DFT results

## Cl-decorated interface (8.1 Cl/nm²) between two L1_2-phase Al3Sc(111) crystals, sequence given from the bottom, parallel close-packed rows, twinned leads
r2SCAN results
remark: an idealized interface; a lower structure may exist
shortest Cl–Al interatomic distance: 2.34 angstrom
shortest Cl–Sc interatomic distance: 2.45 angstrom

## freestanding (110)-oriented tetragonal Hf0.5Zr0.5O2 (P42/nmc) thin film with a thickness of 6 cation layers, indexed with a = 3.6 Å, b = 3.6 Å, c = 5.2 Å, alternating Hf/Zr layers, coverage of 3 H2O per 26 Å² surface cell on each side
LDA on r²SCAN+rVV10 geometries results
remark: the same calculation in r2SCAN+rVV10 missed its lab check
E_surf (mean of both faces, relative to the crystal and free H2O at 0 K): -1.15 J/m²
reaction energy per H2O taken up by the bare film (negative if exothermic): -1.823 eV

## the aqueous oxidation of the Ge-Si bond of GeHF2-SiH3 (a cluster model of SiGe) by H2O2, 3 further explicit waters, etchant at 1 mol/L, multistep oxidation
PBE0-D3(BJ)/SMD//B3LYP-D4 results
remark: this method missed its lab check; the change with temperature is unreliable; ωB97M-V's barriers for Ge and SiGe are far above those from measured etch rates
log10 k (Eyring, per bond, k in s⁻¹, 80 °C, 1 M etchant): -0.6

## SiO2 with an amorphous structure, one Xe atom, single-cell bottleneck in a ring containing 8 silicon and 8 oxygen atoms, center-to-nearest-atom distance 2.06 Å in the pristine glass, closest approach 2.79 Å between Xe and O
PBE0-D3(BJ) on r²SCAN+rVV10 geometries results
remark: not checked against measurements; a learned potential made the glass
ETS − E_gas for permeation (TS: highest point of the easiest path through the glass, gas: free-gas reference state): 2.34 eV
energy barrier for diffusion along the easiest path through the glass (highest point minus lowest-energy site): 2.66 eV